Calculations on Sr2Ca4SeTe5 [C2/m] with DFT-HSE06 yield an average distance between Sr and its 6 nearest neighbours of 3.262 Å.

Calculations on Ca$_4$SrBaSeTe$_5$ [No. 12] (superlattice with a 2 + 2 repeat) with DFT-HSE06 yield an average distance between Sr and its 6 nearest neighbours of 3.274 Å and an average distance between Ba and its 6 nearest neighbours of 3.361 Å.